We ran collision-limit rate theory on r²SCAN-D4//ωB97X-D3(BJ) on the exchange reaction AlH(C2H5)(CH3)(g) + Zn(C2H5)2(g) → AlH(C2H5)2(g) + Zn(C2H5)(CH3)(g) (remark: not checked against measurements; no saddle was found, and the real rate may be far lower) and found that its log10 of an upper bound on the high-pressure-limit rate coefficient in cm³ molecule⁻¹ s⁻¹ at 100 °C is -9.9, its log10 of an upper bound on the high-pressure-limit rate coefficient in cm³ molecule⁻¹ s⁻¹ at 200 °C is -9.8, its log10 of an upper bound on the high-pressure-limit rate coefficient in cm³ molecule⁻¹ s⁻¹ at 300 °C is -9.8 and its log10 of an upper bound on the high-pressure-limit rate coefficient in cm³ molecule⁻¹ s⁻¹ at 400 °C is -9.8.